DFT results

We ran r²SCAN on YNiAl4Ge2 (#166) and found that its magnetic moment per atom is 0.00 Bohr magnetons per atom.
When MgNi2Sb (#225) is calculated with r²SCAN, the magnetic moment per atom is 0.00 Bohr magnetons per atom.
When PtGa (Pnma) is calculated with r²SCAN, the magnetic moment per atom is 0.00 Bohr magnetons per atom.
When LaTiTaO6 (#8) is calculated with r²SCAN+rVV10, the magnetic moment per atom is 0.00 Bohr magnetons per atom.
We ran r²SCAN+rVV10 on magnesium thioaluminate (MgAl2S4) (#166) and found that its magnetic moment per atom is 0.00 Bohr magnetons per atom.
We ran r²SCAN on Sc7P3 (#186) and found that its magnetic moment per atom is 0.11 Bohr magnetons per atom.
We ran rev-vdW-DF2 on Sr2SnN (#63) and found that its magnetic moment per atom is 0.00 Bohr magnetons per atom.
We ran r²SCAN on Pt2BeSi3 (#115) and found that its magnetic moment per atom is 0.00 Bohr magnetons per atom.
When MgZrN2 (#166) is calculated with r²SCAN, the magnetic moment per atom is 0.00 Bohr magnetons per atom.
We ran HSE on alpha-sodium azide and found that its magnetic moment per atom is 0.00 Bohr magnetons per atom.
When PtTe2Br6 (P-1) is calculated with rev-vdW-DF2, the magnetic moment per atom is 0.00 Bohr magnetons per atom.
When BaN (C2/m) is calculated with r²SCAN (remark: the magnetic order is undecided), the magnetic moment per atom is 0.12 Bohr magnetons per atom.
When TlBaLaF6 (#107) is calculated with GGA-PBEsol, the magnetic moment per atom is 0.00 Bohr magnetons per atom.
When NbSnSb (#69) is calculated with r²SCAN+rVV10, the magnetic moment per atom is 0.00 Bohr magnetons per atom.
When LaCuAl4Si2 (#123) is calculated with GGA-PBEsol, the magnetic moment per atom is 0.00 Bohr magnetons per atom.
We ran r²SCAN on Rb2AlBO4 (#216) and found that its magnetic moment per atom is 0.00 Bohr magnetons per atom.
We ran r²SCAN on ScRhPdSn (#216) and found that its magnetic moment per atom is 0.00 Bohr magnetons per atom.
When YbMgGaH (#129) is calculated with GGA-PBE, the magnetic moment per atom is 0.00 Bohr magnetons per atom.
When Mg2H2Se (#164) is calculated with HSE, the magnetic moment per atom is 0.00 Bohr magnetons per atom.
We ran GGA-PBEsol on SrAg2Sb2 (#12) and found that its magnetic moment per atom is 0.00 Bohr magnetons per atom.
We ran r²SCAN on KCON (R-3c) and found that its magnetic moment per atom is 0.00 Bohr magnetons per atom.
When BiNbS2 (#160) is calculated with r²SCAN, the magnetic moment per atom is 0.00 Bohr magnetons per atom.
We ran r²SCAN on Ni4Zn3Ge (#229) and found that its magnetic moment per atom is 0.00 Bohr magnetons per atom.
We ran r²SCAN on BaInSn (#187) and found that its magnetic moment per atom is 0.00 Bohr magnetons per atom.
When Ca2Lu5As5 (#139) is calculated with r²SCAN, the magnetic moment per atom is 0.05 Bohr magnetons per atom.
When NH4GaHBr3 (#198) is calculated with HSE06+D3, the magnetic moment per atom is 0.00 Bohr magnetons per atom.
We ran r²SCAN+rVV10 on Ag2GaS2Cl (#36) and found that its magnetic moment per atom is 0.00 Bohr magnetons per atom.
When Na3PtH4 (Pmmm) is calculated with GGA-PBEsol, the magnetic moment per atom is 0.00 Bohr magnetons per atom.
When HfZrS (P-6m2) is calculated with GGA-PBEsol, the magnetic moment per atom is 0.00 Bohr magnetons per atom.
We ran r²SCAN+rVV10 on LiCa2CuSb4 (#119) and found that its magnetic moment per atom is 0.00 Bohr magnetons per atom.
We ran HSE on cubic SrSnO3 (Pm-3m) and found that its magnetic moment per atom is 0.00 Bohr magnetons per atom.
We ran BEEF-vdW on SrZnVN3 (Cc) and found that its magnetic moment per atom is 0.00 Bohr magnetons per atom.